Q: What does DD-RSH-CAM give for Er_{Ti} in TiZrPb2O6 (R3m) (remark: this charge state isn't settled)?
A: The distance from the Er atom to its nearest neighbour, O (charge +1) is 2.10 Å, the displacement of the Er atom from the lattice site (charge +1) is 0.14 Å, the distance from the Er atom to its nearest neighbour, O (charge 0) is 2.15 Å, the displacement of the Er atom from the lattice site (charge 0) is 0.09 Å, the distance from the Er atom to its nearest neighbour, O (charge -1) is 2.14 Å and the displacement of the Er atom from the lattice site (charge -1) is 0.02 Å.

Task: estimate the DD-RSH-CAM result for Er on Si's site in HfSiO4 (I41/amd) (remark: this charge state isn't settled).
Answer: distance from the Er atom to its nearest neighbour, O (charge 0) 2.02 Å, displacement of the Er atom from the lattice site (charge 0) 0.51 Å, distance from the Er atom to its nearest neighbour, O (charge -1) 1.99 Å and displacement of the Er atom from the lattice site (charge -1) 0.00 Å